Crystal; System; Functional; Remark; E_ads of the molecule (negative = bound) [eV]
bare TiN(100); "Mo(CO)6 adsorbed on a full inhibitor layer of benzaldehyde (bound by benzaldehyde → benzaldehyde*; 2.2 per nm²), less one molecule per cell,, 1.78 nm² cell"; r²SCAN+rVV10; "not checked against measurements; its electronic state is in doubt"; -1.25
a-Al₂O₃ with an OH site density of 7.2 sites/nm²; "Mo(CO)6 adsorbed on a full inhibitor layer of butyltrihydroxysilane (bound by Si(nBu)(OH)3 + OH* → SiC4H11O3* + H2O; 3.6 per nm²), 1.11 nm² periodic slab model"; HSE06-D3(BJ)//r²SCAN+rVV10; "not checked against measurements; one patch of a glass that a learned potential made; the reference layer relaxed to a lower form; the slab has a lower form"; -0.55
bare Mo(110); "Mo(CO)6 adsorbed on a full inhibitor layer of N,N-dimethylaniline (bound by PhNMe2 → C8H10N* + ½ H2; 2.0 per nm²), less one molecule per cell,, 1.54 nm² cell"; rev-vdW-DF2//r²SCAN+rVV10; "not checked against measurements; the adsorbed molecule has taken so much charge that it has all but reacted"; -5.01
a-Si₃N₄ slab terminated by NH₂ (4.3 nm⁻²) and NH (4.3 nm⁻²); "bis(ethylcyclopentadienyl)ruthenium adsorbed on a full inhibitor layer of pinacolborane (bound by HBpin + H* → BC6H12O2* + H2; 1.7 per nm²), less one molecule per cell,, 1.16 nm² periodic slab model"; HSE06-D3(BJ)//r²SCAN+rVV10; "not checked against measurements; one patch of a glass that a learned potential made; the slab has a lower form"; -1.25
Ru(0001) surface covered by disordered RuO₂ with 3.8 OH/nm² (Ru native-oxide model); dimethylbis(methylcyclopentadienyl)hafnium adsorbed, 1.57 nm² periodic slab model; optB88-vdW//r²SCAN+rVV10; "not checked against measurements; its electronic state is in doubt; one patch of a glass that a learned potential made"; -1.37
a-HfO₂ with an OH site density of 6.7 sites/nm²; "HfCl4 adsorbed on a full inhibitor layer of butyltrihydroxysilane (bound by Si(nBu)(OH)3 + OH* → SiC4H11O3* + H2O; 4.2 per nm²), less one molecule per cell,, 1.19 nm² periodic slab model"; rev-vdW-DF2//r²SCAN+rVV10; "not checked against measurements; one patch of a glass that a learned potential made; the reference layer relaxed to a lower form"; -1.36
bare Cu(110); bis(ethylcyclopentadienyl)ruthenium adsorbed, 1.08 nm² cell; rev-vdW-DF2//r²SCAN+rVV10; "this method missed its lab check on desorption; crowded by its periodic images"; -0.94
bare W(110); "bis(ethylbenzene)molybdenum adsorbed on a full inhibitor layer of butanethiol (bound by BuSH → C4H9S* + ½ H2; 6.1 per nm²), 1.48 nm² cell"; r²SCAN+rVV10; "not checked against measurements; a structure isn't fully relaxed"; -0.57
bare Ru(0001); "bis(ethylcyclopentadienyl)ruthenium adsorbed on a full inhibitor layer of octylphosphonic acid (bound by OctPO3H2 → PC8H18O3* + ½ H2; 5.7 per nm²), less one molecule per cell,, 1.57 nm² cell"; rev-vdW-DF2//r²SCAN+rVV10; "not checked against measurements; the reference layer relaxed to a lower form"; -0.61
a-SiO₂ with an OH site density of 4.1 sites/nm²; "MoCl5 adsorbed on a full inhibitor layer of (dimethylamino)dimethyl(3,3,3-trifluoropropyl)silane (bound by SiMe2(C2H4CF3)(NMe2) + H* → SiC5H10F3* + C2H7N; 2.1 per nm²), less one molecule per cell,, 1.45 nm² periodic slab model"; r²SCAN+rVV10; "not checked against measurements; one patch of a glass that a learned potential made; the slab has a lower form"; -0.89
amorphous MoO₃ with 4.1 OH/nm² (model of the native oxide on Mo); "H2O adsorbed on a full inhibitor layer of ethanol (bound by EtOH + OH* → C2H5O* + H2O; 3.4 per nm²), 1.46 nm² periodic slab model"; optB88-vdW//r²SCAN+rVV10; "r2SCAN+rVV10 missed its lab check on layers' densities and losses; one patch of a glass that a learned potential made"; -0.42
Ge(100)-(2×1):H with one H per dimer atom; MoF6 adsorbed, 1.28 nm² periodic slab model; rev-vdW-DF2//r²SCAN+rVV10; "not checked against measurements; an electron probably moves on adsorption"; -0.64
a-WO₃ with 4.1 OH/nm² (W native oxide model); (2,4-dimethylpentadienyl)(ethylcyclopentadienyl)ruthenium adsorbed, 1.46 nm² periodic slab model; r²SCAN+rVV10; "not checked against measurements; one patch of a glass that a learned potential made"; -1.10
bare c-TaN(100) (distorted); "MoO2Cl2 adsorbed on a full inhibitor layer of (dimethylamino)trimethylsilane (bound by SiMe3(NMe2) → SiC5H14N* + ½ H2; 1.9 per nm²), 1.54 nm² periodic slab model"; optB88-vdW//r²SCAN+rVV10; "not checked against measurements; its electronic state is in doubt; the ideal slab's distortion is peculiar to this cell"; -5.33
4H-SiC(0001), with one H on each top Si atom; methoxo(methyl)bis(methylcyclopentadienyl)hafnium adsorbed, 0.98 nm² cell; HSE06-D3(BJ)//r²SCAN+rVV10; "not checked against measurements; on the hexagonally stacked one of this polytype's two terraces"; -0.82
bare TiC(100); "tricarbonyl(trimethylenemethane)ruthenium adsorbed on a full inhibitor layer of butanethiol (bound by BuSH → C4H9S* + H*; 2.5 per nm²), 1.21 nm² cell"; r²SCAN+rVV10; not checked against measurements; -0.63
a-InGaZnO₄ with an OH site density of 6.9 sites/nm²; "bis(ethylcyclopentadienyl)ruthenium adsorbed on a full inhibitor layer of aniline (bound by aniline + OH* → C6H6N* + H2O; 4.3 per nm²), less one molecule per cell,, 1.16 nm² periodic slab model"; rev-vdW-DF2//r²SCAN+rVV10; "not checked against measurements; crowded by its periodic images; one patch of a glass that a learned potential made; the slab has a lower form"; -0.84
CoSi₂(111) terminating in a Si-Co-Si sandwich layer, without adsorbates; "tetrakis(dimethylamido)hafnium adsorbed on a full inhibitor layer of aniline (bound by aniline → C6H6N* + H*; 3.6 per nm²), less one molecule per cell,, 1.10 nm² periodic slab model"; rev-vdW-DF2//r²SCAN+rVV10; not checked against measurements; -0.82
clean Pt(111); (cyclopentadienyl)tris(dimethylamido)hafnium adsorbed, 1.07 nm² periodic slab model; r²SCAN+rVV10; its electronic state is in doubt; -3.34
NH₂/OH/NH-terminated amorphous Si₂N₂O (1.7, 3.4 and 3.4 groups/nm², respectively); tricarbonyl(2,3-dimethylbutadiene)ruthenium adsorbed, 1.18 nm² periodic slab model; rev-vdW-DF2//r²SCAN+rVV10; "not checked against measurements; one patch of a glass that a learned potential made; the slab has a lower form"; -0.69
Cu2O(100) with 5.6 bridging OH per nm² (a model of copper's native oxide), carrying the product of O-H* + Ru(EtCp)(dmpd) → O-Ru(EtCp)* + Hdmpd; H2 adsorbed, 1.43 nm² cell; HSE06-D3(BJ)//r²SCAN+rVV10; "not checked against measurements; its electronic state is in doubt; the precursor's own reaction is doubtful"; -0.12
bare Ir(111); "tetrakis(dimethylamido)hafnium adsorbed on a full inhibitor layer of aniline (bound by aniline → aniline*; 1.3 per nm²), less one molecule per cell,, 1.59 nm² cell"; rev-vdW-DF2//r²SCAN+rVV10; not checked against measurements; -2.46
bare W₂N(001) (tetragonal, β-Mo₂N-type); MoCl5 adsorbed, 1.46 nm² periodic slab model; RPBE//r²SCAN+rVV10; "not checked against measurements; its electronic state is in doubt; the slab has a lower form"; -5.16
(0001) surface of wurtzite CoO bearing 5.7 bridging OH groups per square nanometre, representing cobalt native oxide; "tetrakis(dimethylamido)hafnium adsorbed on a full inhibitor layer of 3-hexyne (bound by hexyne + H* → C6H11*; 2.8 per nm²), 1.40 nm² periodic slab model"; r²SCAN+rVV10; not checked against measurements; -0.61
clean Co(0001); "H2O adsorbed on a full inhibitor layer of ethanol (bound by EtOH → C2H5O* + ½ H2; 5.4 per nm²), 1.47 nm² periodic slab model"; r²SCAN+rVV10; "this method missed its lab check on layers' densities and losses; includes a rearrangement of the surface"; 0.00
hydroxylated (0001) surface of hexagonal La₂O₃ with 10.0 OH groups per nm²; "HfCl4 adsorbed on a full inhibitor layer of aniline (bound by aniline + OH* → C6H6N* + H2O; 3.3 per nm²), less one molecule per cell,, 1.20 nm² periodic slab model"; r²SCAN+rVV10; "not checked against measurements; the slab has a lower form; the surface has many forms, and lower ones may exist"; -1.74